Computed values

When hexagonal ZrNbRh6 (P6_3/mmc) is calculated with r2SCAN, the mean interband ε2 from 800 to 2500 nm is 52.
We ran r2SCAN on rhombohedral CuAu4Zn2Al (R-3m) and found that its mean interband ε2 from 800 to 2500 nm is 17.
When tetragonal Hf2MnPt (P4/mmm) is calculated with r2SCAN, the mean interband ε2 from 800 to 2500 nm is 21.
We ran r2SCAN on tetragonal TaNiRuZn (I-4m2) and found that its mean interband ε2 from 800 to 2500 nm is 24.
When orthorhombic Nd2AuP3 (Pnma) is calculated with r2SCAN, the mean interband ε2 from 800 to 2500 nm is 14.
When orthorhombic FePt2 (Immm) is calculated with r2SCAN, the mean interband ε2 from 800 to 2500 nm is 35.
We ran r2SCAN on tetragonal ScRh5Ga4 (P4/mmm) and found that its mean interband ε2 from 800 to 2500 nm is 28.
When monoclinic TlTi5Se8 (C2/m) is calculated with r2SCAN, the mean interband ε2 from 800 to 2500 nm is 13.
We ran r2SCAN on orthorhombic ScRhSn2 (Cmcm) and found that its mean interband ε2 from 800 to 2500 nm is 28.
We ran r2SCAN on hexagonal BaAlSn (P6_3/mmc) and found that its mean interband ε2 from 800 to 2500 nm is 11.
When tetragonal BaAg2SnAs (I4mm) is calculated with r2SCAN+rVV10, the mean interband ε2 from 800 to 2500 nm is 11.
When orthorhombic Ti2Ni3Ir3 (Pmmm) is calculated with r2SCAN, the mean interband ε2 from 800 to 2500 nm is 43.
We ran r2SCAN+rVV10 on monoclinic LaRhBi2 (C2/c) and found that its mean interband ε2 from 800 to 2500 nm is 29.
When SrZrPd6 (P4/mmm) is calculated with r2SCAN, the mean interband ε2 from 800 to 2500 nm is 13.
When orthorhombic Ba2Ge3 (Imm2) is calculated with r2SCAN, the mean interband ε2 from 800 to 2500 nm is 6.8.
We ran r2SCAN on orthorhombic Ti4Mn3Ru (Pmmm) and found that its mean interband ε2 from 800 to 2500 nm is 39.